| compound | space group | system | theory | result |
|---|---|---|---|---|
| cubic MgPd<sub>2</sub>Ga(110) | Fm-3m | 8.7 Å thin film | DFT (PBEsol) | density of states within about 0.2 eV of the Fermi energy 0.427 states/eV per atom |
| monoclinic SbSeO | C2 | isolated sheet, 1-layer | DFT (PBEsol) | electron affinity 3.49 eV |
| trigonal Ti<sub>4</sub>Ga<sub>2</sub>CN | P-3m1 | vanadium-on-Ti substitution (next to 3 C), sublattice concentration 1/16 | rMS-RPBEl | density of states within about 0.4 eV of the Fermi energy 0.392 states/eV per atom |
| LaScNi2Si2 | P-3m1 | (11-20) surface, 6.2 Å film | HSE06 hybrid DFT | calculated bandgap energy 0.00 eV |